Q: What does HSE06-D3(BJ)//r²SCAN+rVV10 give for the etch step (*O)2SiF2 + H2O(g) → (*O)SiF2(OH) + *OH (H2O breaking the Si-O back bond; once the site has reacted with 2 HF) on bare α-quartz SiO2(0001), closed by siloxane bridges (1.44 nm² surface cell) (remark: not checked against measurements)?
A: The adsorption energy before reaction (negative if bound) is -0.27 eV, the reaction energy (from the separated reactants to the product) is -0.09 eV and the reaction energy (from the separated reactants to the product, at the best site found) is -0.25 eV.

Task: estimate the r²SCAN+rVV10 result for the reaction Si-H* + P(NMe2)3 → Si-P(NMe2)2* + HNMe2 (ligand exchange on a hydrogen-ended surface) on Si(100)-(2×1) with a monolayer of hydrogen (one H on every dimerized Si) (1.18 nm² supercell) (remark: not checked against measurements).
Answer: adsorption energy before reaction (negative if bound) -0.51 eV, reaction energy (from the separated reactants to the separated products) -0.32 eV and reaction energy (from the separated reactants to the separated products, at the best site found) -0.43 eV

Q: What does r²SCAN+rVV10 give for the ligand transfer F* + GeCl4 → Cl* + GeFCl3, which hands Cl to a top Si atom (originally bonded to 3 N and 1 F) on β-phase Si3N4(0001) with surface densities of 6.0 nm⁻² for fluorine and 6.0 nm⁻² for NH (1.50 nm² surface cell) (remark: not checked against measurements)?
A: The adsorption energy before reaction (negative if bound) is -0.41 eV, the reaction energy (from the separated reactants to the separated products) is 0.73 eV, the reaction energy (from the separated reactants to the adsorbed products, before desorption) is 0.23 eV and the desorption energy of the gaseous product is 0.50 eV.

Task: estimate the ωB97M-V//r²SCAN+rVV10 result for the ligand transfer F* + BCl3 → Cl* + BFCl2, which hands Cl to a top Al atom (originally bonded to 2 O and 2 F) on fluorinated α-Al2O3(0001), with 10.2 F per nm² (1.37 nm² cell) (remark: not checked against measurements; the starting site has a lower form).
Answer: adsorption energy before reaction (negative if bound) -0.52 eV, reaction energy (from the separated reactants to the separated products) -0.44 eV, reaction energy (from the separated reactants to the adsorbed products, before desorption) -0.81 eV and desorption energy of the gaseous product 0.36 eV

Q: What does r²SCAN+rVV10 give for the etch step (*Ge)2(*GeH)Ge(CH3) + H2O(g) → (*Ge)2Ge(CH3)(OH) + *GeH2 (H2O breaking the Ge-Ge dimer bond) on Ge(100)-(2×1), with one H on each dimer atom (1.28 nm² cell) (remark: not checked against measurements)?
A: The adsorption energy before reaction (negative if bound) is -0.22 eV and the reaction energy (from the separated reactants to the product) is 0.07 eV.

Task: estimate the HSE06-D3(BJ)//r²SCAN+rVV10 result for the etch step (*C)2(*CH)CH + H2O(g) → (*C)2(*CH)C(OH) + H2(g) (H2O replacing H) on (2×1)-reconstructed diamond(100), dimer atoms each terminated by one H (1.01 nm² surface cell) (remark: not checked against measurements).
Answer: adsorption energy before reaction (negative if bound) -0.11 eV, reaction energy (from the separated reactants to the separated products) 0.91 eV, reaction energy (from the separated reactants to the adsorbed products, before desorption) 0.84 eV and desorption energy of the gaseous product 0.07 eV